wurtzite AlN co-doped with Li (8.33% of cation sites) and Ti (16.7% of cation sites), σ = 0, monodomain, single SQS configuration, Al36Ti8Li4N48 by r²SCAN+rVV10 → clamped-ion piezoelectric constant e33 -0.56 C/m², internal-strain part of the piezoelectric constant e33 2.54 C/m², clamped-ion elastic constant C33 418 GPa
wurtzite Al0.83Sc0.17N doped with 12.5% Gd on the cation sites, σ = 0, monodomain, single SQS configuration, Al34Sc8Gd6N48 by r²SCAN+rVV10 → clamped-ion piezoelectric constant e33 -0.53 C/m², internal-strain part of the piezoelectric constant e33 2.69 C/m², clamped-ion elastic constant C33 372 GPa
wurtzite Al0.67Sc0.33N with Mg on 8.33% of the cation sites and Ti on 8.33% of the cation sites, stress-free, one quasi-random Al24Sc16Ti4Mg4N48 cell, single domain by r²SCAN+rVV10 (remark: functionals disagree widely) → clamped-ion piezoelectric constant e33 -0.49 C/m², internal-strain part of the piezoelectric constant e33 3.79 C/m²
wurtzite AlN with B on 12.5% of the cation sites and La on 12.5% of the cation sites, stress-free, one quasi-random Al36B6La6N48 cell, single domain by r²SCAN+rVV10 → clamped-ion piezoelectric constant e33 -0.54 C/m², internal-strain part of the piezoelectric constant e33 2.19 C/m², clamped-ion elastic constant C33 415 GPa
polar orthorhombic Hf0.5Zr0.5O2 (space group 29) with cation-site Sc at 12.5% and compensating O vacancies on 3.12% of the O sublattice, single-domain (111) epitaxial film at -2% in-plane biaxial strain, single Hf14Zr14Sc4O62 SQS, 1 ∥ long axis, 3 ∥ polarization defined relative to the fluorite phase by r²SCAN+rVV10 (remark: the polar phase is strongly distorted; functionals disagree widely) → clamped-ion piezoelectric constant e33 0.47 C/m², internal-strain part of the piezoelectric constant e33 -0.83 C/m²
wurtzite AlN co-doped with Mg (8.33% of cation sites) and Hf (8.33% of cation sites), (0001) film, equibiaxial strain -2%, one SQS realization (Al40Mg4Hf4N48), single polarization domain by r²SCAN+rVV10 → clamped-ion piezoelectric constant e33 -0.54 C/m², internal-strain part of the piezoelectric constant e33 2.02 C/m², clamped-ion elastic constant C33 470 GPa
B-substituted wurtzite AlN (8.33% of all cation sites) with neighboring c-plane cation layers filled one by one, single-domain configuration, supercell of Al44B4N48, σij = 0 for all components by r²SCAN+rVV10 → clamped-ion piezoelectric constant e33 -0.45 C/m², internal-strain part of the piezoelectric constant e33 1.96 C/m², clamped-ion elastic constant C33 496 GPa
polar orthorhombic ZrO2 (space group 29) with cation-site Y at 6.25% and compensating O vacancies on 1.56% of the O sublattice, single-domain (001) epitaxial film at -2% in-plane biaxial strain, single Zr30Y2O63 SQS, 1 ∥ long axis, 3 ∥ polarization defined relative to the fluorite phase by r²SCAN+rVV10 (remark: functionals disagree widely) → clamped-ion piezoelectric constant e33 0.65 C/m², internal-strain part of the piezoelectric constant e33 -1.60 C/m²
wurtzite AlN co-doped with Zn (8.33% of cation sites) and Ta (4.17% of cation sites), σ = 0, monodomain, single SQS configuration, Al42Zn4Ta2N48 by r²SCAN+rVV10 → clamped-ion piezoelectric constant e33 -0.52 C/m², internal-strain part of the piezoelectric constant e33 2.10 C/m², clamped-ion elastic constant C33 459 GPa
polar orthorhombic ZrO2 (space group 29) with cation-site Sc at 6.25% and compensating O vacancies on 1.56% of the O sublattice, single-domain (001) epitaxial film at -1% in-plane biaxial strain, single Zr30Sc2O63 SQS, 1 ∥ long axis, 3 ∥ polarization defined relative to the fluorite phase by r²SCAN+rVV10 → clamped-ion piezoelectric constant e33 0.64 C/m², internal-strain part of the piezoelectric constant e33 -1.75 C/m², clamped-ion elastic constant C33 429 GPa
wurtzite AlN doped with 8.33% Lu on the cation sites, (0001) film, equibiaxial strain -2%, one SQS realization (Al44Lu4N48), single polarization domain by r²SCAN+rVV10 → clamped-ion piezoelectric constant e33 -0.56 C/m², internal-strain part of the piezoelectric constant e33 1.84 C/m², clamped-ion elastic constant C33 480 GPa
polar orthorhombic Hf0.5Zr0.5O2 (space group 29) with cation-site Y at 12.5% and compensating O vacancies on 3.12% of the O sublattice, single-domain (001) epitaxial film at 0% in-plane biaxial strain, single Hf14Zr14Y4O62 SQS, 1 ∥ long axis, 3 ∥ polarization defined relative to the fluorite phase by r²SCAN+rVV10 → clamped-ion piezoelectric constant e33 0.50 C/m², internal-strain part of the piezoelectric constant e33 -1.26 C/m², clamped-ion elastic constant C33 423 GPa
polar orthorhombic Hf0.5Zr0.5O2 (space group 29) with cation-site Sc at 6.25% and compensating O vacancies on 1.56% of the O sublattice, σ = 0, Hf15Zr15Sc2O63 SQS (one configuration), monodomain, direction 1 = longest axis, direction 3 = +P defined from the fluorite structure by r²SCAN+rVV10 → clamped-ion piezoelectric constant e33 0.60 C/m², internal-strain part of the piezoelectric constant e33 -1.92 C/m², clamped-ion elastic constant C33 435 GPa
wurtzite BeO doped with 41.7% Zn on the cation sites, σ = 0, monodomain, single SQS configuration, Be28Zn20O48 by r²SCAN+rVV10 → clamped-ion piezoelectric constant e33 -0.61 C/m², internal-strain part of the piezoelectric constant e33 1.47 C/m², clamped-ion elastic constant C33 424 GPa
polar orthorhombic ZrO2 (space group 29) with cation-site Ba at 3.12% and compensating O vacancies on 1.56% of the O sublattice, σ = 0, Zr31BaO63 SQS (one configuration), monodomain, direction 1 = longest axis, direction 3 = +P defined from the fluorite structure by r²SCAN+rVV10 → clamped-ion piezoelectric constant e33 0.61 C/m², internal-strain part of the piezoelectric constant e33 -2.23 C/m², clamped-ion elastic constant C33 407 GPa
wurtzite AlN doped with 16.7% Sc on the cation sites, σ = 0, monodomain, single SQS configuration, Al40Sc8N48 by r²SCAN+rVV10 → clamped-ion piezoelectric constant e33 -0.49 C/m², internal-strain part of the piezoelectric constant e33 2.48 C/m², clamped-ion elastic constant C33 414 GPa
polar orthorhombic ZrO2 (space group 29) with cation-site Sr at 3.12% and compensating O vacancies on 1.56% of the O sublattice, single-domain (001) epitaxial film at +3% in-plane biaxial strain, single Zr31SrO63 SQS, 1 ∥ long axis, 3 ∥ polarization defined relative to the fluorite phase by r²SCAN+rVV10 → clamped-ion piezoelectric constant e33 0.53 C/m², internal-strain part of the piezoelectric constant e33 -3.05 C/m², clamped-ion elastic constant C33 385 GPa
wurtzite GaN co-doped with Be (12.5% of cation sites) and Hf (12.5% of cation sites), σ = 0, monodomain, single SQS configuration, Ga36Be6Hf6N48 by r²SCAN+rVV10 → clamped-ion piezoelectric constant e33 -0.84 C/m², internal-strain part of the piezoelectric constant e33 2.61 C/m², clamped-ion elastic constant C33 436 GPa
wurtzite GaN with Gd on 16.7% of the cation sites, (0001) film at 0% biaxial strain, one quasi-random Ga40Gd8N48 cell, single domain by r²SCAN+rVV10 → clamped-ion piezoelectric constant e33 -0.89 C/m², internal-strain part of the piezoelectric constant e33 2.10 C/m², clamped-ion elastic constant C33 388 GPa
wurtzite ZnO co-doped with Li (25% of cation sites) and In (25% of cation sites), σ = 0, monodomain, single SQS configuration, Zn24Li12In12O48 by r²SCAN+rVV10 → clamped-ion piezoelectric constant e33 -0.37 C/m², internal-strain part of the piezoelectric constant e33 2.32 C/m², clamped-ion elastic constant C33 262 GPa
polar orthorhombic (Pca21) Hf0.5Zr0.5O2 with Ga on 12.5% of the cation sites and compensating vacancies on 3.12% of the O sites, (111) film at 0% biaxial strain, one quasi-random Hf14Zr14Ga4O62 cell, single domain, axis 1 the long one and 3 along the polarization as counted from fluorite by r²SCAN+rVV10 → clamped-ion piezoelectric constant e33 0.45 C/m², internal-strain part of the piezoelectric constant e33 -1.73 C/m², clamped-ion elastic constant C33 435 GPa
polar orthorhombic ZrO2 (space group 29) with cation-site Mg at 3.12% and compensating O vacancies on 1.56% of the O sublattice, single-domain (111) epitaxial film at -3% in-plane biaxial strain, single Zr31MgO63 SQS, 1 ∥ long axis, 3 ∥ polarization defined relative to the fluorite phase by r²SCAN+rVV10 → clamped-ion piezoelectric constant e33 0.62 C/m², internal-strain part of the piezoelectric constant e33 -3.26 C/m², clamped-ion elastic constant C33 447 GPa
polar o-phase (Pca21) Hf0.5Zr0.5O2 containing uncompensated O vacancies at a site concentration of 1.56%, single-domain (001) epitaxial film at 0% in-plane biaxial strain, single Hf16Zr16O63 SQS, 1 ∥ long axis, 3 ∥ polarization defined relative to the fluorite phase by r²SCAN+rVV10 → clamped-ion piezoelectric constant e33 0.65 C/m², internal-strain part of the piezoelectric constant e33 -2.33 C/m², clamped-ion elastic constant C33 430 GPa
anion-substituted WZ AlN ([As] = 8.33% of anions), single-domain configuration, supercell of Al48N44As4, σij = 0 for all components by r²SCAN+rVV10 → clamped-ion piezoelectric constant e33 -0.45 C/m², internal-strain part of the piezoelectric constant e33 1.84 C/m², clamped-ion elastic constant C33 441 GPa